Computed values

Within rev-vdW-DF2 on r2SCAN+rVV10 geometries, one N2 molecule in amorphous TiSi2O6 (at one cell's bottleneck, in a ring of 3 Ti, 3 Si and 6 O atoms, centred 2.08 Å from the nearest atom of the undisturbed glass, closest contact N to O 2.59 Å) (remark: not checked against measurements; a learned potential made the glass) is found to have a barrier to permeation (highest point of the easiest path through the glass, relative to the free gas) of 1.30 eV and a barrier to diffusion (highest point of the easiest path through the glass, relative to the lowest site) of 1.58 eV. Within rev-vdW-DF2 on r2SCAN+rVV10 geometries, one Ne atom in amorphous-phase GeSe2 (at the bottleneck in one periodic cell, closest contact 2.84 Å between Ne of the gas and Se of the glass, opening centred 2.62 Å from the nearest atom of the undisturbed structure) (remark: not checked against measurements; a learned potential made the glass) is found to have a barrier to permeation (highest point of the easiest path through the glass, relative to the free gas) of 0.43 eV and a barrier to diffusion (highest point of the easiest path through the glass, relative to the lowest site) of 0.52 eV. One H2O molecule in amorphous As2Se3 was studied in r2SCAN on r2SCAN+rVV10 geometries (remark: not checked against measurements; a learned potential made the glass; in some cells one of the path's saddles is unconfirmed, so the barrier may be too low, or a lower path may be missing), where its barrier to permeation (highest point of the easiest path through the glass, relative to the free gas, median over 5 cells) equals 0.44 eV and its barrier to diffusion (highest point of the easiest path through the glass, relative to the lowest site, median over 5 cells) equals 0.83 eV. One Cl2 molecule in amorphous SiO2 of ordinary density, built by bond switching (at one cell's bottleneck, in a ring of 8 Si and 8 O atoms, centred 2.41 Å from the nearest atom of the undisturbed glass, closest contact Cl to O 2.65 Å) was studied in r2SCAN+rVV10 (remark: not checked against measurements; the glass is a bond-switching model), where its barrier to permeation (highest point of the easiest path through the glass, relative to the free gas) equals 1.57 eV, its barrier to diffusion (highest point of the easiest path through the glass, relative to the lowest site) equals 1.83 eV and its zero-point correction to the barrier to permeation equals 0.05 eV. Within r2SCAN on r2SCAN+rVV10 geometries, one N2 molecule in amorphous-phase Na2Si2O5 (at one cell's bottleneck, in a ring of 2 Na, 3 Si and 5 O atoms, centred 1.27 Å from the nearest atom of the undisturbed glass, closest contact N to Na 2.46 Å) (remark: not checked against measurements; a learned potential made the glass; bonds of the glass change; a lower path may be missing) is found to have a barrier to permeation (highest point of the easiest path through the glass, relative to the free gas) of 1.74 eV and a barrier to diffusion (highest point of the easiest path through the glass, relative to the lowest site) of 1.30 eV. One NO molecule in amorphous SiBCN with 8 at.% H (Si28B24N54C8H10 model) (at one cell's bottleneck, in a ring of 2 Si, 5 B, 2 C and 5 N atoms, centred 1.23 Å from the nearest atom of the undisturbed glass, closest contact O to H 1.81 Å) was studied in PBE0-D3(BJ) on r2SCAN+rVV10 geometries (remark: not checked against measurements; the glass is a bond-switching model; the search can miss sites where the gas takes an electron or reacts; for the intact gas, which may also react with the glass), where its barrier to permeation (highest point of the easiest path through the glass, relative to the free gas) equals 1.52 eV and its barrier to diffusion (highest point of the easiest path through the glass, relative to the lowest site) equals 1.84 eV. One HF molecule in amorphous-phase GeO2 (at one cell's bottleneck, in a ring of 9 Ge and 9 O atoms, centred 2.08 Å from the nearest atom of the undisturbed glass, closest contact H to O 2.19 Å) was studied in r2SCAN on r2SCAN+rVV10 geometries (remark: not checked against measurements; a learned potential made the glass), where its barrier to permeation (highest point of the easiest path through the glass, relative to the free gas) equals -0.04 eV and its barrier to diffusion (highest point of the easiest path through the glass, relative to the lowest site) equals 0.60 eV.